Q: What does HSE give for mercury cadmium palladium oxide (Hg8Cd7PdO16) [P21/c, #14] (nonmagnetic calculation)?
A: The enthalpy of formation is -0.63 eV/atom.

Task: estimate the HSE result for B3C2N3 [Cm] (no spin).
Answer: enthalpy of formation -0.91 eV/atom

Q: What does r²SCAN give for NiZnAs [P4/nmm]?
A: The enthalpy of formation is -0.24 eV/atom.

Task: estimate the r²SCAN result for InSi18As6 [P1].
Answer: enthalpy of formation 0.00 eV/atom

Q: What does r2SCAN+rVV10 give for bismuth telluride (Bi2Te3) [C2/m, #12]?
A: The enthalpy of formation is -0.20 eV/atom.
As measured, Bi2Te3 (R-3m) has a formation enthalpy of -77.4 kJ/mol (298 K).

Q: What does r2SCANh give for Ca2SnAsS6O24 [R3]?
A: The enthalpy of formation is -1.70 eV/atom.

Task: estimate the r²SCAN result for Ti2TaGe2C2 [P-3m1].
Answer: enthalpy of formation -0.69 eV/atom

Task: estimate the r2SCAN+U result for lead vanadium oxide (PbV2O7) [P63/m, #176].
Answer: enthalpy of formation -1.93 eV/atom

Task: estimate the r2SCAN+rVV10 result for Bi3C2Ti4 [Immm, #71].
Answer: enthalpy of formation -0.52 eV/atom

Q: What does r2SCAN+rVV10 give for Cs2Au intermetallic [P-3m1, #164]?
A: The enthalpy of formation is -0.17 eV/atom.

Task: estimate the r²SCAN result for PbSb2O6 [P-31m].
Answer: enthalpy of formation -1.54 eV/atom

Q: What does r2SCAN+U give for O24PoW7 [P-1, #2]?
A: The enthalpy of formation is -1.98 eV/atom.

Task: estimate the r2SCAN+rVV10 result for NaTe2 [Pnnm].
Answer: enthalpy of formation -0.47 eV/atom

Task: estimate the r²SCAN result for zirconium tantalum tungsten carbide (Zr2TaW2C5) [P3m1, #156].
Answer: enthalpy of formation -0.52 eV/atom

Task: estimate the HSE result for scandium indium oxide (ScInO3) [R3c, #161].
Answer: enthalpy of formation -2.64 eV/atom

Task: estimate the HSE result for Li2CaAl2O2N2 [P42/m].
Answer: enthalpy of formation -1.93 eV/atom